orthorhombic La2 N5 Nb1 Ti1 (space group Cmc21) | r2SCAN | effective electron mass in the a direction: 0.31 m0 | electron effective mass m_e* along the c direction: 0.63 m0 | electron effective mass along [010]: 1.4 m0